Calculated properties

* Tl3InGa2C3 (P-62m): DFT (PBEsol) bulk elastic modulus 70 GPa
* ordered In0.25Ga0.25Al0.5P0.75As0.25 (Pmm2): HSE06@PBE theoretical energy gap 2.08 eV